{"formula": "Pt2CdZn intermetallic", "sg": "P4/mmm, no. 123", "case": "pair: Cd Zn", "xc": "a learned potential", "energy cost of the most favorable two-atom site exchange from a machine learning interatomic potential, in cells relaxed by that potential and not by DFT [eV]": 0.61, "machine-learned potential energy difference, lowest competing ordering minus the given structure, in cells relaxed by that potential and not by DFT (smallest cells, or any size if clearly below that structure) [meV/atom]": 6}
{"formula": "RhPdBe2", "sg": "Fm-3m", "case": "pair: Pd Rh", "xc": "a learned potential", "energy cost of the most favorable two-atom site exchange from a machine learning interatomic potential, in cells relaxed by that potential and not by DFT [eV]": -0.02, "machine-learned potential energy difference, lowest competing ordering minus the given structure, in cells relaxed by that potential and not by DFT (smallest cells, or any size if clearly below that structure) [meV/atom]": -7}